First-principles data

At the GAM level, BrCa2ClO2Zn (space group I4mm) shows a lowest zone-center optical phonon frequency (negative if imaginary) of 59.06 cm^-1, a mean electronic dielectric constant ε_∞ of 3.590, an isotropically averaged refractive index n(λ → ∞) of 1.895 and a Δn (n_e − n_o) of -0.036.
At the GGA-PBEsol level, Al3CuLa (space group I4mm) shows a lowest zone-center optical phonon frequency (negative if imaginary) of 107.0 cm^-1.
According to GFN1-xTB (tight binding), GeSi4Sn (space group I-4m2) has a lowest zone-center optical phonon frequency (negative if imaginary) of 57.12 cm^-1.
At the r²SCAN level, InOSn3 (space group Pm-3m) (+2% (001) biaxial strain) shows a lowest zone-center optical phonon frequency (negative if imaginary) of -228.5 cm^-1.